When trigonal Al3P2As (P3m1) (biaxially strained by +2.25% in the (10-10) plane) is calculated with DFT-PBEsol, the lattice constant c is 9.813 Å, the density is 2.755 g/cm³, the mean distance to the nearest neighbour is 2.402 Å, the shortest distance from P to its first shell of neighbours is 2.392 Å, the longest distance from P to its first shell of neighbours is 2.414 Å and the strain normal to the (10-10) plane is -1.508 %.